Simulation summary

Within PBEsol ΔSCF on r2SCAN+rVV10 geometries, a surface Co atom (bonded to 7 Si, and to Mo of the adsorbate; 0.8 Å below the adsorbate-free surface's top heavy atom) beside intact adsorbed MoOCl4 on (111)-oriented CoSi2 with a bare surface ending in the atomic planes Si, Co, Si (coverage 0.91 × 10¹⁴ cm⁻²) (remark: its lab check passed, but had no case like this; partly dissociated, with a bond stretched by over 18%; its calibration, in a metal, may not carry over; at best metastable, as a reacted form is lower) is found to have a Co 2p3/2 binding energy (referenced to the Fermi level, calibrated to one measured line) of 778.50 eV. Within PBEsol ΔSCF on r2SCAN+rVV10 geometries, a surface Co atom (bonded to 9 Co, and to C of the adsorbate; 0.1 Å above the adsorbate-free surface's top heavy atom; one of 2 alike) beside the adsorbed product of the step OMe* → O* + CH3* (earlier: OMe is adsorbed alone) on pristine Co(0001) (coverage 1.19 × 10¹⁴ cm⁻²) (remark: its calibration, in a metal, may not carry over; the product may have lower forms; about the mean of a spin-split line) is found to have a Co 2p3/2 binding energy (referenced to the Fermi level, calibrated to one measured line) of 778.25 eV.